Computed values

formula, space group, method, electron effective mass m* [m_0]
SrCaMg30O32, P4/mmm, r2SCAN, 0.37
3R-NbS2, -, r2SCAN+rVV10, 3.10
UB12H12, P31c, r2SCAN, 4.50
Na3SrB5O10, P-1, r2SCAN, 0.57